Calculated properties

the reaction Al(CH3CH(CH2)CH3)Cl2* → Al(CH3CH(CH2)CH3)Cl* + Cl* on Al-terminated Al3Ti(110) by harmonic transition-state theory on optB88-vdW//rev-vdW-DF2 (remark: the same calculation in rev-vdW-DF2 missed its lab check on barriers) → decadic logarithm of the forward rate coefficient in s⁻¹ at 200 °C 10.5, decadic logarithm of the forward rate coefficient in s⁻¹ at 300 °C 10.9, decadic logarithm of the forward rate coefficient in s⁻¹ at 400 °C 11.2, log10 of the site-normalized backward rate constant in s⁻¹ at unit coverages, 300 °C 12.5, log10 of the reactive uptake coefficient per gas-surface collision at T = 300 °C 0.0
reaction [WO2(OH)2(H2O)2] + C4H6O6 ⇌ [WO(C4H4O6)(OH)2(H2O)] + 2 H2O in aqueous solution, ligand, in any protonation state: L-tartrate by PBE0-D3(BJ)/SMD//B3LYP-D4 with 12 explicit outer waters (remark: not checked against measurements, and ωB97M-V/SMD's mean absolute error on binding constants is 1.8 log units) → base-10 logarithm of the equilibrium constant at 25 °C 4.0
InGaZnO4 (amorphous), O atom (bonded to 1 In, 1 Ga and 2 Zn; 3.34 Å from the defect) at an O vacancy holding one H (charge +1; as H on metal; the missing O was bonded to 1 In, 1 Ga and 1 Zn; nearest metals Ga at 1.7 Å, Zn at 2.1 Å, In at 2.3 Å, Zn at 2.8 Å and Zn at 3.0 Å) by LAK on r2SCAN geometries (remark: such values missed their lab check; a learned potential made the glass; the sign means little, as η is near 1) → nuclear quadrupole coupling constant C_Q of ¹⁷O -3.24 MHz
TiN(111) covered by a complete O layer continuing the N sublattice, with H on one third of the O atoms, inhibitor layer of butylphosphonic acid (bound by BuPO3H2 → BuPO3H2*), 1.62 nm² supercell by optB88-vdW//r2SCAN+rVV10 (remark: r2SCAN+rVV10 missed its lab check on layers' densities and losses) → stepwise reaction energy per added molecule for a coverage increase from 3.7 to 4.3 molecules/nm² -2.32 eV, stepwise reaction energy per added molecule for a coverage increase from 4.3 to 4.9 molecules/nm² -1.47 eV, stepwise reaction energy per added molecule for a coverage increase from 4.9 to 5.5 molecules/nm² -0.12 eV
He + Na system (two neutral atoms in free space), lowest state found, head-on (180° c.m. scattering), c.m. energies by scalar-relativistic MP2 (remark: not checked against measurements) → closest-approach distance at 1 eV 1.580 angstrom, closest-approach distance at 3 eV 1.289 angstrom, closest-approach distance at 10 eV 1.008 angstrom, closest-approach distance at 30 eV 0.756 angstrom, closest-approach distance at 100 eV 0.4542 angstrom, closest-approach distance at 300 eV 0.2724 angstrom
sinoite (disilicon dinitride oxide), oxygen-on-nitrogen antisite, charge -2, spin 1/2, about C1 symmetry, nucleus: Si with 1 O at 1.71 Å and 2 N at 1.78 to 1.82 Å, 2.58 Å from the atom with the most spin by HSE06 (remark: this charge is never the stable one) → spin-up minus spin-down electron count in the atom's Voronoi cell 0.178 electrons, local s-channel spin population (PAW-sphere projection) -0.012 electrons, p contribution to the site's PAW-sphere spin magnetisation 0.032 electrons, Nd↑ − Nd↓ in the atom's PAW sphere 0.037 electrons
gas-phase reaction Co(iPr-amd)2 + HF → CoF(iPr-amd) + HiPr-amd, iPr-amd: N,N'-diisopropylacetamidinato by ωB97M(2)//PBE0-D3(BJ) (remark: not checked against measurements; the saddle lies below the separated products; the reactants first form a complex; the barrier from the reactants' complex may be much higher) → apparent enthalpy barrier of the single step at 298 K, relative to infinitely separated reactants -38.2 kJ/mol
third transition state for cleavage of the In–O bond in the In2O3 cluster model In(OH)2(H2O)-OIn(OH)2(H2O) by H2PO4⁻ in aqueous solution, 3 further explicit waters, etchant at 1 mol/L, a path on which the metal first binds the new group; at this point: In-O breaks by B3LYP-D4/C-PCM → r(In–O_leaving) 2.932 angstrom, magnitude of the unstable-mode frequency 107 cm-1
Al replacing Ga, with added F, close to the interface of the a-SiO2/a-InGaZnO4 heterostructure, model no. 2, a-InGaZnO4 side of interface 1, d = 2.3 Å by TASK (remark: one site in one model; one charge is only metastable; the glass itself may hold the carrier; the passivant doesn't stay bonded at the defect; the same calculation in HSE06 missed its lab check) → (0/-1) charge transition level above the VBM of amorphous InGaZnO4 -0.68 eV
Co/Si-terminated CoSi2(110) with one Co atom 3.8 Å below the surface replaced by F, off-site relaxation of F by rev-vdW-DF2 (remark: this method missed its lab check on pure metals) → substitution energy with F referenced to HF(g) − ½ H2(g) and Co to ferromagnetic bulk Co 2.40 eV
the reaction TiCpCl3* + Al(CH3)2* → TiCpCl2* + Al(CH3)2Cl* on Al-terminated γ-TiAl(110) by optB88-vdW//rev-vdW-DF2 (remark: the same calculation in rev-vdW-DF2 missed its lab check; only an estimate, as no saddle converged; the top lies below the separated reactants or products) → reaction barrier referenced to the separately adsorbed reactants -0.01 eV
Ga + As system (two neutral atoms in free space), vs. Ecm, classical scattering on the repulsive part of V(r), lowest state found by scalar-relativistic CCSD(T) (remark: not checked against measurements) → transport cross-section σtr at E = 100 eV 3.68 Å², transport cross-section σtr at E = 300 eV 2.34 Å²